Computed values

When undoped TiO2 (rutile, P42/mnm) is measured, the band gap is 3.0 eV (direct). With DFT (PBEsol), we obtain for Pd_Ti in rutile TiO2 (P42/mnm, no. 136) (1 of 8 replaced) a theoretical largest spacing between adjacent energy levels near the Fermi level of 0.628 eV and a theoretical energy separation between the highest filled and lowest empty states of 0.628 eV.
Calculations on the (110) surface of CoPd (Pmmm, no. 47) (6.4-Å-thick slab) with optB88-vdW yield an E_vac − EF of 5.18 eV.
With DFT (PBEsol), we obtain for the (10-10) surface of Ga3ScAl2N6 (P31m, no. 157) (4.8-Å-thick slab) a surface energy of 2.15 J m⁻².
With PET-OMAD-S (machine-learned potential), we obtain for the (11-20) surface of InGaAlN3 (P3m1, no. 156) (4.9-Å-thick slab) a surface energy of 1.71 J m⁻².
With DFT (PBEsol), we obtain for the (110) surface of B2 NiMn (Pm-3m) (8.1 Å film) a total magnetic moment per atom of 2.15 μ_B/atom.
Calculations on TaNbAl6 (C2/m, no. 12) with rev-vdW-DF2 (remark: doubtful: it includes the strain energy of another functional's geometry) yield a ΔEf of -0.36 eV per atom.
With DFT (PBEsol), we obtain for the (11-20) surface of wurtzite AlN (11.0-Å-thick slab) (remark: doubtful: it includes the strain energy of another functional's geometry) a surface energy of 2.37 J m⁻².
With DFT (PBE), we obtain for the (11-20) surface of Zr2N2S (P63/mmc, no. 194) (7.1-Å-thick slab) an electron affinity (EA) of 3.86 eV.
With PBE+D3(BJ), we obtain for neutral W_Mo (site 2 of 2) in WMoS3Te (Imm2, no. 44) (24-atom simulation cell) a mean radial displacement of the defect's first coordination shell (positive outward) of 0.000 angstrom and a maximum host-atom displacement Δr_max of 0.009 angstrom.
Calculations on NiPdSi2 (P21) with DFT (PBEsol) yield a density of states within about 0.2 eV of the Fermi energy of 0.297 states/eV per atom.
With r2SCAN+D3(BJ), we obtain for a 2D form of InGaSe2 (P-3m1, no. 164) (3 monolayers) an average distance from each atom to its closest neighbor of 2.555 angstrom, a distance between the outermost atomic planes of 21.71 angstrom and an average layer-to-layer distance of 8.319 angstrom.
Measurements on the (110) surface of InP (F-43m) find an electron affinity of 4.38 eV (single crystal, (110) face, photoelectric threshold minus gap). With PBE+D3(BJ), we obtain for the (110) surface of ZB InP (10.5-Å-thick slab) an electron affinity (EA) of 4.18 eV.
Calculations on a 2D form of HfZrS4 (C2/m, no. 12) (1-layer slab) with PET-OMAD-S+D3(BJ) (machine-learned potential) yield a cleavage energy Ecl of 0.67 J m⁻².
With DFT (PBE), we obtain for the (110) surface of VCo2Sn (Fm-3m) (6.4 Å film) a total magnetic moment per atom of 0.35 μ_B/atom.
As measured, bulk Bi2Te3 (R-3m) has a smallest direct gap of 0.18 eV. With HSE06 hybrid DFT, we obtain for a 2D form of Bi2Te3 (R-3m, no. 166) (3 monolayers) a theoretical smallest direct gap of 0.764 eV.
Calculations on the (001) surface of ε-FeSi (P213) (11.1 Å film) with DFT (PBE) (remark: doubtful: it includes the strain energy of another functional's geometry) yield a surface energy of 2.34 J m⁻².